Computed values

| Formula | System | Method | Remark | Transition level above valence band of bixbyite In2O3 (0/-1) [eV] |
|---|---|---|---|---|
| an O vacancy with added N near the interface of amorphous Al2O3 on bixbyite In2O3(001) | 1.9 Å into the amorphous Al2O3 from interface 1 | r2SCAN | one site in one model; one charge is only metastable; the glass itself may hold the carrier; the same calculation in HSE06 missed its lab check | 2.24 |